ωB97M-V/SMD//B3LYP-D4 with no outer waters gives aqueous [Sn(C2H6O7P2)(H2O)3] (roughly square pyramidal, singlet, ligand bound by 2 phosphoryl O, protonated at alcohol O and phosphoryl O ×2; ligand, in any protonation state: 1-hydroxyethane-1,1-diphosphonate) a lowest Wiberg bond order from Sn to the ligand's phosphoryl O of 0.41, a highest Wiberg bond order from Sn to the ligand's phosphoryl O of 0.44, a lowest Sn–H2O bond order (Wiberg) of 0.14 and a max. WBI(Sn–OH2) of 0.27.